Calculated properties

compound	symmetry	case	theory	result
trigonal MgZnSSe	P3m1	-	LDA	m$_{h}$* (harmonic average over directions) 0.385 m_0
Fe2Co2PdNi3	Pmm2	+1.5% shear strain between [100] and [010]	PBE	electronic density of states near the Fermi level (within about 0.2 eV) 0.725 states/eV per atom; spin polarisation near the Fermi level -56.86 %; largest local magnetic moment (spin contribution) 2.940 μB